Calculated properties

Crystal  Space group  Method  Result
Rb12Zn17GeS24  C2, No. 5  r²SCAN  calculated density 3.77 g cm⁻³; E_hull (compound itself excluded from the hull) 25 meV atom⁻¹; E_coh per atom 3.13 eV per atom
Cu3GeTa3O11  R-3c, No. 167  r2SCAN+U  elastic shear modulus 66 GPa; Young modulus 180 GPa
Sr2Pd2Pt  Immm, No. 71  r²SCAN  elastic shear modulus 28 GPa; Young modulus 76 GPa
K2PtSiTe4  I4/mcm, No. 140  r2SCAN+rVV10  calculated density 5.38 g cm⁻³; E_hull (compound itself excluded from the hull) 77 meV atom⁻¹; E_coh per atom 3.51 eV per atom
Sb3AsTe6  P21/m, No. 11  r2SCAN+rVV10  cell volume per atom 34 Å^3/atom
Cs2HfO3  Cmce, No. 64  r2SCAN+rVV10  calculated density 5.71 g cm⁻³; E_hull (compound itself excluded from the hull) 99 meV atom⁻¹; E_coh per atom 5.46 eV per atom
Nb2AuN(001) surface  Cmcm, No. 63  r²SCAN  work function Φ 4.0 eV
GeTeO5  P21/c, No. 14  r²SCAN  cell volume per atom 10 Å^3/atom